DFT results

[M06] C14H12N2S4 (P-1, #2), pressurized to 2 GPa: computed band gap Eg = 2.30 eV
[GAM] Mo3ReS2Se4Te2 (P3m1, #156): computed band gap Eg = 0.00 eV
[HSE06] Sc3Hf2TiIr6 (Cmmm): density of electronic states g(E) within roughly 0.4 eV on either side of the Fermi level = 0.353 states/eV per atom
[PBEsol] ZnLa2Si (P4/mmm, #123): a = 5.046 angstrom, lattice parameter c = 3.856 angstrom, calculated density = 6.278 g cm⁻³, mean nearest-neighbour (NN) spacing = 3.175 angstrom
[HSE06] CaLi (Pm-3m): ΔEf = 0.01 eV atom⁻¹
[evGW@r2SCAN] ordered Al2Si1.5Ge0.5O7 (R-3m, #166): absorption edge at α = 10 μm⁻¹ = 7.405 eV, optical reflectance for 589 nm light = 7.048 %, n(589 nm) = 1.723, optical constant k at λ = 589 nm = 0.000, n(193 nm) = 1.924, optical constant k at λ = 193 nm = 0.007
[HSE06] B2 rhodium aluminide (Pm-3m, #221), under biaxial strain of +2% in the (110) plane: computed band gap Eg = 0.00 eV
[r2SCAN] In5Te6 (C2/m): volume per atom = 31.1 Å3/atom
[MS0] TiNi (nickel titanium) (R-3m, #166): density of electronic states g(E) within roughly 0.2 eV on either side of the Fermi level = 0.666 states/eV per atom, mean carrier speed at the Fermi energy = 2.808 10⁵ m/s, energy relative to the P4/nmm phase = 174.7 meV atom⁻¹
[PBEsol] ordered In0.5Al0.5BN2 (P3m1, #156) (remark: doubtful): static relative permittivity = 13.3
[LDA] Pt5Au (Cmmm) (remark: doubtful: it includes the strain energy of another functional's geometry): ΔEf = 0.07 eV atom⁻¹
[PBEsol] RbLiTiF6 (P312): computed band gap Eg = 5.03 eV